Formula; Symmetry; Case; Theory; Remark; Result
Hf4AsN4Br2; R3m, rhombohedral; -; r2SCAN+D4; -; E_form -1.77 eV per atom
MnMgF4; P21/c, monoclinic; -; r2SCAN+U; -; atomic volume 12.0 Å³ per atom
Fe4CoAlSi4; R3m; (0001) surface; PBEsol; -; surface energy 2.31 J m-2
TbCuO3; Pnma; -; r2SCAN+U; 4f levels left out; calculated E_gap 1.05 eV
ScAu4; I4/m; -; r2SCAN; -; magnetization M 0.00 μB per atom
Si16BC14N; Pmm2, orthorhombic; -; r2SCAN; -; E_form -0.30 eV per atom
W5Nb3Ti2Si8N22; P3m1, trigonal; -; r2SCAN; -; "width of the spectral range with hyperbolic behavior 0.02 eV; C* (CIE L*C*h) 13; CIE L* 49; red–green coordinate a* 10; CIELAB yellow-blue coordinate b* -9; lowest plasma energy Ep over electric-field directions 0.00 eV"
Ta2Os4ZnSn; P4/mmm; (102) surface; r2SCAN; -; surface energy 2.79 J m-2